First-principles data

formula & space group & functional & theoretical E_g [eV] & lab value \\
\hline
cubic strontium hafnate & Pm-3m & GW (G0W0 from PBE) & 5.5 & band gap 6.1 eV (cubic perovskite) \\